Calculations on La4N3 (Pm-3m, cubic) with DFT (PBEsol) yield a K_0 of 108 GPa. Calculations on Ti2NP (R3m, rhombohedral) (with the lattice vectors of Ti2NAs) with r2SCAN meta-GGA (remark: doubtful) yield an intrinsic resistivity at 300 K of 30.7 μΩ cm. Calculations on NaCuInGaTe4 (I-4, tetragonal) (with the lattice vectors of AgCuInGaTe4) with HSE06 hybrid DFT yield a calculated band gap of 1.59 eV. With DFT (PBEsol), we obtain for B1 yttrium nitride (uniaxial strain ∥ [001]: -1.5%) a strain energy E_s of 3.505 meV per atom and an applied uniaxial stress (σ > 0 for tension) of -5.192 GPa.